Computed values

| formula | case | theory | remark | piezoelectric tensor component e33 [C m⁻²] | piezoelectric tensor component e31 [C m⁻²] | piezoelectric tensor component e32 [C m⁻²] | piezoelectric tensor component e15 [C m⁻²] | piezoelectric tensor component e24 [C m⁻²] |
|---|---|---|---|---|---|---|---|---|
| ZrO2:Y (Pca2₁, 6.25% cation-site substitution, 1.56% of O sites vacant for charge balance) | stress-free, one quasi-random Zr30Y2O63 cell, single domain, axis 1 the long one and 3 along the polarization as counted from fluorite | DFT (PBEsol) | not checked against measurements | -1.39 | -1.14 | -1.65 | -0.18 | 0.75 |